[r2SCAN] Ga-site-doped GaP (F-43m) with 3.9×10²⁰ Mg atoms per cm³ (1.56% of that sublattice), ordered array of charge-neutral dopants, undoped r2SCAN cell parameters, dopant point group -43m (remark: not checked against measurements): mean bond distance between the magnesium atom and its first neighbours = 2.456 Å, deviation of the magnesium position from the ideal site = 0.00 Å, average first-shell distance around the replaced atom in the undoped lattice = 2.361 Å